DFT results

We ran MS0 on BaPtZn2Sn (I4mm, #107) and found that its density of states within about 0.2 eV of the Fermi energy is 0.447 states/eV per atom.

We ran OFR2 on ZrCoNiSi2 (I-4m2, #119) and found that its density of states within about 0.2 eV of the Fermi energy is 0.500 states/eV per atom, its near-E_F spin polarization is 8.94 % and its largest atomic spin magnetic moment is 0.656 μ_B.

We ran OFR2 on Mn2N (P63/mmc, #194) (biaxially strained by +3.6% in the (0001) plane, cell otherwise fixed) and found that its density of states within about 0.2 eV of the Fermi energy is 0.889 states/eV per atom, its energy relative to the unstrained structure is 47.37 meV/atom and its ⟨σ_∥⟩ (tension positive) is 23.20 GPa.

When La3P2S (Immm) is calculated with DFT-HSE06, the density of states within about 0.2 eV of the Fermi energy is 0.234 states/eV per atom, the arithmetic mean of the Voigt and Reuss shear moduli is 50.00 GPa, the aggregate Young's modulus Y (VRH) is 124.3 GPa, the ν_H is 0.243, the polycrystalline longitudinal elastic wave velocity v_l is 5.281 km s⁻¹ and the transverse wave speed c_T in a polycrystalline solid is 3.077 km s⁻¹.

When InTe (Fm-3m, #225) is calculated with r2SCAN+SOC, the density of states within about 0.2 eV of the Fermi energy is 0.490 states/eV per atom and the ⟨v_F⟩ is 9.211 10⁵ m/s.

When Pd2Mg3 (P-3m1, #164) is calculated with DFT-r2SCAN, the density of states within about 0.2 eV of the Fermi energy is 0.362 states/eV per atom.

When Ti3Al (I4/mmm, #139) is calculated with TM, the density of states within about 0.2 eV of the Fermi energy is 1.032 states/eV per atom and the ⟨v_F⟩ is 2.151 10⁵ m/s.

We ran SCAN+rVV10 on TiSe2 (P42/mnm, #136) and found that its density of states within about 0.2 eV of the Fermi energy is 0.138 states/eV per atom.

When TiPtAuLi (I-4m2, #119) (in the TiPtAuCu lattice) is calculated with DFT-r2SCAN (remark: doubtful: the average over energy may be far from the value at the Fermi level itself, and can even change the other way), the density of states within about 0.2 eV of the Fermi energy is 0.329 states/eV per atom and the ⟨v_F⟩ is 2.903 10⁵ m/s.

We ran rev-vdW-DF2 on CaY4 (I4/m, #87) and found that its density of states within about 0.2 eV of the Fermi energy is 1.678 states/eV per atom.

We ran WC on MoTaAlC (P-6m2) and found that its density of states within about 0.2 eV of the Fermi energy is 0.436 states/eV per atom.

When BePb3S3Se (R3m) is calculated with DFT-PBEsol, the density of states within about 0.2 eV of the Fermi energy is 0.067 states/eV per atom.

When HfPd2In (Fm-3m) is calculated with WC, the density of states within about 0.2 eV of the Fermi energy is 0.590 states/eV per atom and the ⟨v_F⟩ is 4.610 10⁵ m/s.

When YZnNiSn2 (I-4m2, #119) is calculated with DFT-PBEsol, the density of states within about 0.2 eV of the Fermi energy is 0.237 states/eV per atom.

When BaRhSi3 (I4mm, #107) is calculated with DFT (LDA), the density of states within about 0.2 eV of the Fermi energy is 0.360 states/eV per atom.

When CuSnP2 (I-42d, #122) is calculated with MN15-L, the density of states within about 0.2 eV of the Fermi energy is 0.497 states/eV per atom.